First-principles data

Within SevenNet-0 (machine-learned potential), Co3Fe2Ni3 in No. 99 is found to have an elastic modulus C44 of 72.70 GPa. O6SnSr2Zr in No. 123 was studied in rigid-ion Morse (force field), where its elastic modulus C44 equals 79.10 GPa, its Poisson's ratio (Voigt–Reuss–Hill average) equals 0.259, its speed of sound (longitudinal, polycrystalline) equals 7.181 km/s, its aggregate shear-wave velocity VS equals 4.097 km/s and its θD from elastic constants equals 563.4 K. Within GGA-PBEsol, ordered Mg1.5Zn0.5GeO4 in No. 164 is found to have an elastic modulus C44 of 54.37 GPa, an ω_max(Γ) of the simulation cell of 777.4 cm-1, a Poisson's ratio (Voigt–Reuss–Hill average) of 0.326, a speed of sound (longitudinal, polycrystalline) of 6.456 km/s, an aggregate shear-wave velocity VS of 3.283 km/s and a θD from elastic constants of 492.4 K. ordered In0.5Ga0.5Se in No. 160 was studied in PET-OMAD-S+D3(BJ) (machine-learned potential), where its elastic modulus C44 equals 11.01 GPa. Within PET-OMat-S (machine-learned potential), AlMn2O6V in No. 146 (remark: not the ground state) is found to have an elastic modulus C44 of 66.82 GPa and an ω_max(Γ) of the simulation cell of 766.5 cm-1. ordered GaP0.2As0.8 in No. 160 was studied in PET-OMAD-S+D3(BJ) (machine-learned potential), where its elastic modulus C44 equals 33.90 GPa, its Poisson's ratio (Voigt–Reuss–Hill average) equals 0.273, its theoretical Vickers hardness (Hv, empirical model) equals 5.894 GPa, its speed of sound (longitudinal, polycrystalline) equals 4.883 km/s, its aggregate shear-wave velocity VS equals 2.727 km/s and its θD from elastic constants equals 325.1 K. AsIn3P2 in No. 119 was studied in PET-OMAD-S (machine-learned potential), where its elastic modulus C44 equals 39.25 GPa, its Poisson's ratio (Voigt–Reuss–Hill average) equals 0.295, its theoretical Vickers hardness (Hv, empirical model) equals 4.399 GPa, its speed of sound (longitudinal, polycrystalline) equals 4.451 km/s, its aggregate shear-wave velocity VS equals 2.399 km/s and its θD from elastic constants equals 268.1 K. Within PET-OMat-S (machine-learned potential), Mg3H2Cl4 in I4/mmm is found to have an elastic modulus C44 of 8.34 GPa, a Poisson's ratio (Voigt–Reuss–Hill average) of 0.268, a speed of sound (longitudinal, polycrystalline) of 4.947 km/s, an aggregate shear-wave velocity VS of 2.786 km/s and a θD from elastic constants of 327.6 K. Within GGA-PBEsol, Ga2InSb3 in No. 119 is found to have an elastic modulus C44 of 32.78 GPa, a Poisson's ratio (Voigt–Reuss–Hill average) of 0.272, a theoretical Vickers hardness (Hv, empirical model) of 3.903 GPa, a speed of sound (longitudinal, polycrystalline) of 3.836 km/s, an aggregate shear-wave velocity VS of 2.146 km/s and a θD from elastic constants of 227.5 K. Within PET-OMat-S (machine-learned potential), Ag2NiSn in P4/nmm is found to have an elastic modulus C44 of 35.79 GPa. Al3Cu4 in No. 166 was studied in MACE-MPA-0 (machine-learned potential), where its elastic modulus C44 equals 37.81 GPa. Within PET-OMat-S (machine-learned potential), InVC2 in P63mc is found to have an elastic modulus C44 of 31.72 GPa. AgCo4Cu3 in No. 187 was studied in EAM (force field), where its elastic modulus C44 equals 36.47 GPa, its ω_max(Γ) of the simulation cell equals 272.4 cm-1 and its CoAg–CoCu mixing energy (P-6m2 endmembers as reference) equals 25.20 meV per atom. ordered BePbAs0.5P1.5 in No. 160 was studied in PET-OMAD-S (machine-learned potential), where its elastic modulus C44 equals 26.02 GPa and its ω_max(Γ) of the simulation cell equals 499.3 cm-1. Within PET-OMAD-S (machine-learned potential), Ag2IInN2 in No. 119 is found to have an elastic modulus C44 of 15.14 GPa. Ta4WC5 in I4/m was studied in PET-OMAD-S (machine-learned potential), where its elastic modulus C44 equals 103.2 GPa. Within MACE-MPA-0 (machine-learned potential), Cs3O8Ta in No. 121 is found to have an elastic modulus C44 of 12.72 GPa, a Poisson's ratio (Voigt–Reuss–Hill average) of 0.318, a speed of sound (longitudinal, polycrystalline) of 3.224 km/s, an aggregate shear-wave velocity VS of 1.664 km/s and a θD from elastic constants of 204.4 K. Within MACE-MPA-0 (machine-learned potential), AgGe2InO6 in No. 148 is found to have an elastic modulus C44 of 0.79 GPa. Within MACE-MPA-0 (machine-learned potential), Cd5S4Te in R3m is found to have an elastic modulus C44 of 11.97 GPa. Ca3La3CdPb in R-3m was studied in SevenNet-l3i5 (machine-learned potential), where its elastic modulus C44 equals 11.31 GPa, its ω_max(Γ) of the simulation cell equals 178.0 cm-1, its Poisson's ratio (Voigt–Reuss–Hill average) equals 0.303, its speed of sound (longitudinal, polycrystalline) equals 2.911 km/s, its aggregate shear-wave velocity VS equals 1.548 km/s and its θD from elastic constants equals 160.1 K. Within SevenNet-l3i5 (machine-learned potential), Be3MgO4 in No. 156 is found to have an elastic modulus C44 of 38.77 GPa. Within MACE-MPA-0 (machine-learned potential), ordered Hf0.5Zr0.5GeO4 in No. 119 is found to have an elastic modulus C44 of 76.91 GPa, an ω_max(Γ) of the simulation cell of 850.5 cm-1, a Poisson's ratio (Voigt–Reuss–Hill average) of 0.325, a speed of sound (longitudinal, polycrystalline) of 6.889 km/s, an aggregate shear-wave velocity VS of 3.506 km/s and a θD from elastic constants of 510.4 K. Within GGA-PBEsol, zircon-type thorium germanate is found to have an elastic modulus C44 of 52.28 GPa, a Poisson's ratio (Voigt–Reuss–Hill average) of 0.352, a speed of sound (longitudinal, polycrystalline) of 5.779 km/s, an aggregate shear-wave velocity VS of 2.764 km/s and a θD from elastic constants of 381.6 K. beta-tin nitride was studied in PET-OMat-S+D3(BJ) (machine-learned potential), where its elastic modulus C44 equals 9.44 GPa, its Poisson's ratio (Voigt–Reuss–Hill average) equals 0.408, its theoretical Vickers hardness (Hv, empirical model) equals 3.331 GPa, its speed of sound (longitudinal, polycrystalline) equals 4.938 km/s, its aggregate shear-wave velocity VS equals 1.946 km/s and its θD from elastic constants equals 256.4 K. As measured, Sn3N4 (γ, spinel, Fd-3m) has a Vickers hardness of 11 GPa. Within PET-OMat-S+D3(BJ) (machine-learned potential), ordered GaTe0.5Se0.5 in No. 156 is found to have an elastic modulus C44 of 10.31 GPa and a Poisson's ratio (Voigt–Reuss–Hill average) of 0.248. ScAlIn2O6 in R3 was studied in SevenNet-l3i5 (machine-learned potential), where its elastic modulus C44 equals 70.83 GPa, its ω_max(Γ) of the simulation cell equals 616.8 cm-1, its ScIn3O6–ScAl3O6 mixing energy (R3 endmembers as reference) equals 31.68 meV per atom, its Poisson's ratio (Voigt–Reuss–Hill average) equals 0.315, its speed of sound (longitudinal, polycrystalline) equals 6.864 km/s and its aggregate shear-wave velocity VS equals 3.570 km/s. Within MACE-MPA-0+D3(BJ) (machine-learned potential), GeSSe in No. 156 is found to have an elastic modulus C44 of 6.92 GPa and a Poisson's ratio (Voigt–Reuss–Hill average) of 0.311. Within MACE-MPA-0 (machine-learned potential), Nb2CO in P-62m is found to have an elastic modulus C44 of 69.62 GPa. Within r2SCAN+rVV10, In2S3 in R-3c is found to have an elastic modulus C44 of 23.22 GPa, a Poisson's ratio (Voigt–Reuss–Hill average) of 0.353, a speed of sound (longitudinal, polycrystalline) of 5.020 km/s, an aggregate shear-wave velocity VS of 2.393 km/s and a θD from elastic constants of 285.7 K. ordered Cs0.25K0.75Cl in No. 166 was studied in PET-OMat-S (machine-learned potential), where its elastic modulus C44 equals 10.93 GPa, its Poisson's ratio (Voigt–Reuss–Hill average) equals 0.267, its speed of sound (longitudinal, polycrystalline) equals 3.328 km/s, its aggregate shear-wave velocity VS equals 1.877 km/s and its θD from elastic constants equals 189.6 K. Hg6SeTe6Zn in No. 160 was studied in MACE-MPA-0 (machine-learned potential), where its elastic modulus C44 equals 12.65 GPa. CGe3 in No. 156 was studied in PET-OMat-S (machine-learned potential), where its elastic modulus C44 equals 46.29 GPa.